Calculated properties

GaAs, Sn-Se pair (Sn$_\text{Ga}$–Se$_\text{As}$), in the q = 0 charge state
functional: r2SCAN
remark: such values missed their lab check; one k-point can split like atoms by about 0.3 eV
initial-state As 3d core-level binding-energy shift relative to the perfect crystal, averaged over 3 atoms 3.8 Å from the defect center: -0.15 eV
initial-state As 3d core-level binding-energy shift relative to the perfect crystal, averaged over 2 atoms 4.0 Å from the defect center: 0.10 eV
initial-state As 3d core-level binding-energy shift relative to the perfect crystal, averaged over 3 atoms 4.4 Å from the defect center: -0.02 eV